vdW-DF-cx predicts that AuCaI (No. 129) has a density of 7.35 g/cm³, an energy above competing phases of 129 meV/atom and a states at Fermi level of 0.11 per eV per atom.

r2SCAN+D3 predicts that beta-FSY has a density of 3.96 g/cm³ and an energy above competing phases of 64 meV/atom. Measurements on it find a density of 3.93 g/cm³ (hexagonal β, 293 K, directly measured, not X-ray, direct density measurement).

r²SCAN gives WB3P5 (P63mc) a density of 5.19 g/cm³, an energy above competing phases of 23 meV/atom, a cohesive energy of 5.27 eV/atom and a states at Fermi level of 0.04 per eV per atom.

r²SCAN predicts that Cs3FeCl2F4 (P4/mmm) has a density of 4.23 g/cm³, an energy above competing phases of 5 meV/atom and a cohesive energy of 3.88 eV/atom.

r²SCAN predicts that BaCu2F2O2 (No. 80) has a density of 5.59 g/cm³, an energy above competing phases of 260 meV/atom and a cohesive energy of 4.43 eV/atom.

r2SCAN+rVV10 gives Cs2MoBr6 (I4/mmm) a density of 4.63 g/cm³, an energy above competing phases of -52 meV/atom and a cohesive energy of 3.22 eV/atom.

r²SCAN predicts that AuCa2Ir (No. 123) has a density of 9.11 g/cm³, an energy above competing phases of 142 meV/atom, a cohesive energy of 4.21 eV/atom and a states at Fermi level of 0.25 per eV per atom.

HSE06+D3 gives Tl2ZnSe4 (Fd-3m) a density of 7.43 g/cm³.

r²SCAN gives Ga2Mn3SiY3 (No. 189) a density of 5.49 g/cm³, an energy above competing phases of 26 meV/atom, a cohesive energy of 4.14 eV/atom and a states at Fermi level of 0.46 per eV per atom.

r²SCAN gives AgC2N2Rb3 (No. 164) a density of 3.27 g/cm³, an energy above competing phases of 180 meV/atom and a cohesive energy of 3.92 eV/atom.

GGA-PBE predicts that AlCo4PSi2 (No. 1) has a density of 6.55 g/cm³, an energy above competing phases of 43 meV/atom, a cohesive energy of 5.07 eV/atom and a states at Fermi level of 0.17 per eV per atom.

GGA-PBE predicts that CuSn2Sr (No. 63) has a density of 6.17 g/cm³, an energy above competing phases of -11 meV/atom, a cohesive energy of 3.29 eV/atom and a states at Fermi level of 0.37 per eV per atom.